Crystal  Space group  Case  Method  Remark  Result
surface reaction Al(CH$_{3}$)$_{3}$(ads) + MoO$_{2}$Cl$_{2}$(ads) → Al(CH$_{3}$)$_{3}$Cl(ads) + MoO$_{2}$Cl(ads) on Mo(110)  -  -  harmonic transition-state theory on rev-vdW-DF2  this method missed its lab check on barriers; a pose with a barely broken bond is lower; only an estimate, as no saddle converged  log10 of the reverse reaction rate per site in s⁻¹ at unit coverages and 300 °C 10.3
clean TiN(100) surface  -  reaction [C6H13S]* + Ru(tmm)(CO)3 → [C6H13S]Ru(tmm)(CO)2* + CO (Ru(tmm)(CO)3 = tricarbonyl(trimethylenemethane)ruthenium) at a full inhibitor layer of hexanethiol (bound by HexSH → C6H13S* + ½ H2; 5.6 per nm²), in-plane cell area 1.78 nm², pressure of the gas 10 Pa  transition-state theory on r²SCAN+rVV10  not checked against measurements; from a constrained structure, not a true saddle; with estimated vibrations  log10 of the fraction of impinging molecules that react at 250 °C -69.0
Si(110), with one H on each top Si atom  -  etch step (*Si)(*SiH)SiCl2 → the surface without it + SiCl2(g) (SiCl2 leaving; once the site has reacted with 1 HCl), 1.25 nm² cell  transition-state theory on HSE06-D3(BJ)//r²SCAN+rVV10  r2SCAN+rVV10 missed its lab check on barriers  barrier-crossing rate constant at 25 °C, expressed as log10(k/s⁻¹) -16.7; barrier-crossing rate constant at 250 °C, expressed as log10(k/s⁻¹) -3.5; barrier-crossing rate constant at 600 °C, expressed as log10(k/s⁻¹) 3.5
boron monoarsenide  F$\bar{4}$3m  ISF lying in the (111) plane, n = 10×10²⁰ cm⁻³  HSE06 on r²SCAN geometries  not checked against measurements  fault energy per unit area 67.0 mJ/m²